## YHfRuIr (I4/mmm)
OFR2 results
remark: doubtful: it includes the strain energy of another functional's geometry
mixing energy relative to YHfIr2 and YHfRu2 in the P4/mmm structure: -36.95 meV/atom